First-principles data

## LaNi2Si2 in P4/nmm, (100) surface, 8.1 Å film
MS1 results
near-Fermi-level density of states (DOS, window half-width ≈ 0.2 eV): 0.404 states/eV per atom